With binary-encounter-Bethe (BEB) theory on G0W0 levels//ωB97X-D3(BJ), we obtain for gaseous CuCl(PF3) (name: chloro(trifluorophosphine)copper) (remark: not checked against measurements) an electron-impact ionisation rate coefficient for Maxwellian electrons at kT = 2 eV of 2.4e-16 m³/s, an electron-impact ionisation rate coefficient for Maxwellian electrons at kT = 3 eV of 1.9e-15 m³/s, an electron-impact ionisation rate coefficient for Maxwellian electrons at kT = 5 eV of 1.3e-14 m³/s and an electron-impact ionisation rate coefficient for Maxwellian electrons at kT = 10 eV of 6.9e-14 m³/s.

Calculations on gaseous ZnMe(OEt) (name: ethoxo(methyl)zinc) with binary-encounter-Bethe (BEB) theory on G0W0 levels//ωB97X-D3(BJ) (remark: not checked against measurements) yield an electron-impact ionisation rate coefficient for Maxwellian electrons at kT = 2 eV of 2.9e-16 m³/s, an electron-impact ionisation rate coefficient for Maxwellian electrons at kT = 3 eV of 2.4e-15 m³/s, an electron-impact ionisation rate coefficient for Maxwellian electrons at kT = 5 eV of 1.6e-14 m³/s and an electron-impact ionisation rate coefficient for Maxwellian electrons at kT = 10 eV of 8.8e-14 m³/s.

Calculations on gaseous Hf(CH2SiMe3)Cl3 (name: trichloro(trimethylsilylmethyl)hafnium) with binary-encounter-Bethe (BEB) theory on G0W0 levels//ωB97X-D3(BJ) (remark: not checked against measurements) yield an electron-impact ionisation rate coefficient for Maxwellian electrons at kT = 2 eV of 5.7e-16 m³/s, an electron-impact ionisation rate coefficient for Maxwellian electrons at kT = 3 eV of 5.5e-15 m³/s, an electron-impact ionisation rate coefficient for Maxwellian electrons at kT = 5 eV of 4e-14 m³/s and an electron-impact ionisation rate coefficient for Maxwellian electrons at kT = 10 eV of 2.1e-13 m³/s.

Calculations on gaseous W(CO)4(NH3) (name: amminetetracarbonyltungsten) with binary-encounter-Bethe (BEB) theory on G0W0 levels//ωB97X-D3(BJ) (remark: not checked against measurements) yield an electron-impact ionisation rate coefficient for Maxwellian electrons at kT = 2 eV of 1.7e-15 m³/s, an electron-impact ionisation rate coefficient for Maxwellian electrons at kT = 3 eV of 8.5e-15 m³/s, an electron-impact ionisation rate coefficient for Maxwellian electrons at kT = 5 eV of 3.9e-14 m³/s and an electron-impact ionisation rate coefficient for Maxwellian electrons at kT = 10 eV of 1.7e-13 m³/s.

With binary-encounter-Bethe (BEB) theory on Hartree-Fock orbitals with an ωB97M-V threshold, we obtain for gaseous CrO2Et2 (name: diethyldioxochromium) (remark: not checked against measurements; its ionization threshold is unsure) an electron-impact ionisation rate coefficient for Maxwellian electrons at kT = 2 eV of 1.7e-16 m³/s, an electron-impact ionisation rate coefficient for Maxwellian electrons at kT = 3 eV of 1.8e-15 m³/s, an electron-impact ionisation rate coefficient for Maxwellian electrons at kT = 5 eV of 1.5e-14 m³/s and an electron-impact ionisation rate coefficient for Maxwellian electrons at kT = 10 eV of 9.1e-14 m³/s.

With binary-encounter-Bethe (BEB) theory on Hartree-Fock orbitals with an ωB97M-V threshold, we obtain for gaseous WF3 (name: tungsten trifluoride) (remark: not checked against measurements; a ground state's spin is unsure) an electron-impact ionisation rate coefficient for Maxwellian electrons at kT = 2 eV of 1.7e-16 m³/s, an electron-impact ionisation rate coefficient for Maxwellian electrons at kT = 3 eV of 1.2e-15 m³/s, an electron-impact ionisation rate coefficient for Maxwellian electrons at kT = 5 eV of 7.1e-15 m³/s and an electron-impact ionisation rate coefficient for Maxwellian electrons at kT = 10 eV of 3.9e-14 m³/s.

With binary-encounter-Bethe (BEB) theory on G0W0 levels//ωB97X-D3(BJ), we obtain for gaseous LaMe2 (name: dimethyllanthanum) (remark: not checked against measurements) an electron-impact ionisation rate coefficient for Maxwellian electrons at kT = 2 eV of 3.5e-15 m³/s, an electron-impact ionisation rate coefficient for Maxwellian electrons at kT = 3 eV of 1.3e-14 m³/s, an electron-impact ionisation rate coefficient for Maxwellian electrons at kT = 5 eV of 4.7e-14 m³/s and an electron-impact ionisation rate coefficient for Maxwellian electrons at kT = 10 eV of 1.6e-13 m³/s.

Calculations on gaseous YH(tBu)2 (name: bis(tert-butyl)hydridoyttrium) with binary-encounter-Bethe (BEB) theory on G0W0 levels//ωB97X-D3(BJ) (remark: not checked against measurements) yield an electron-impact ionisation rate coefficient for Maxwellian electrons at kT = 2 eV of 1.9e-15 m³/s, an electron-impact ionisation rate coefficient for Maxwellian electrons at kT = 3 eV of 1.1e-14 m³/s, an electron-impact ionisation rate coefficient for Maxwellian electrons at kT = 5 eV of 5.4e-14 m³/s and an electron-impact ionisation rate coefficient for Maxwellian electrons at kT = 10 eV of 2.4e-13 m³/s.